According to r2SCAN+SOC, Y4Zn4AlPb (P4/m) has a computed bandgap energy of 0.00 eV.
At the r2SCAN meta-GGA level, the (110) facet of Hf4NiGe4 (#12) (10.4 Å film) shows a surface formation energy of 2.13 J/m².
According to N12, a P-on-Mg substitution in güggenite (MgCu2O3) (1 in 8) has a DOS near E_F (about ±0.4 eV) of 0.448 states/eV per atom.
According to PBEsol+SOC, the (110) facet of rock salt PuTe (6.5 Å film) has a DOS near E_F (about ±0.2 eV) of 3.636 states/eV per atom, a largest atomic spin magnetic moment of 5.308 Bohr magnetons and a magnitude of the largest atomic orbital magnetic moment of 2.468 Bohr magnetons.
According to DFT-LDA, Hf4S (#13) (remark: doubtful: it includes the strain energy of another functional's geometry) has a ΔE_f of -0.62 eV/atom.
At the r2SCAN meta-GGA level, a neutral F monovacancy in K2NiF6 (#225) (36-atom cell) shows a total magnetization of the cell of 1 Bohr magnetons and a largest atomic spin magnetic moment of 0.804 Bohr magnetons.
At the DFT (PBEsol) level, a Na-on-Y substitution in A-type Y2O3 (#164) (1 in 18) shows a ΔE_sub of 8.65 eV.
At the r2SCAN meta-GGA level, a Ga-on-Zn substitution in Mg3Cd2ZnS6 (#156) (1 in 4) shows a unit-cell edge length a of 4.048 Å, a c-axis lattice parameter of 19.65 Å, a doped-site bond distance d_avg, averaged over the 4 nearest neighbours of 2.476 Å and a relative change in volume per atom of 0.803 %.
According to DFT-LDA, HfZr3Se4Te4 (#8) (remark: doubtful: it includes the strain energy of another functional's geometry) has a ΔE_f of -1.09 eV/atom.
According to r2SCAN meta-GGA, the (001) facet of TaCuGe (#62) (14.7 Å film) has a DOS near E_F (about ±0.2 eV) of 0.377 states/eV per atom.
At the DFT-LDA level, NiNb2S6 (#12) shows a DOS near E_F (about ±0.4 eV) of 0.214 states/eV per atom.
According to DFT (PBEsol), a F-on-O substitution (site 2 of 2) in ZnCr2SnO6 (#146) (1 in 24) (remark: doubtful: the moment doesn't fit the electron count, so bands are partly filled on this k-mesh) has a total magnetization of the cell of 24.85 Bohr magnetons and a largest atomic spin magnetic moment of 2.649 Bohr magnetons.
At the DFT (PBEsol) level, the (110) facet of MoReS2Te2 (#44) (10.0 Å film) shows an ionization energy of 4.72 eV.
According to optPBE-vdW, In8P3As4Sb (#160) has a computed energy of the lowest unoccupied state relative to the highest occupied state of 0.000 eV.
At the HSE06 hybrid DFT level, a Re-on-Mo substitution in VMoC (#156) (16.7% Re) shows a DOS near E_F (about ±0.4 eV) of 0.368 states/eV per atom.
According to HSEsol, the (100) facet of Hf6MoAl (#139) (6.8 Å film) (remark: doubtful: it includes the strain energy of another functional's geometry) has a surface formation energy of 2.00 J/m².